| formula | space group | method | result |
|---|---|---|---|
| fourfold F beside Ti in ZrO2 at Δμ(O) = −2 eV | - | VASP (PBEsol, Makov-Payne) | depth of the first electron 0.557 eV; relaxation energy of the first electron 0.663 eV |
| Co4Zn3Ge3 | C222, No. 21 | r2SCAN | density 8.01 g/cm³; energy above competing phases 205 meV/atom; cohesive energy 3.38 eV/atom; states at Fermi level 0.36 per eV per atom |